We ran HSE06 on In_Al^{0} (next to 4 P) in Al2In5P4Sb3 in Cm (42-atom supercell, elemental reference states) (remark: doubtful: it includes the strain energy of another functional's geometry) and found that its energy of formation is 0.24 eV.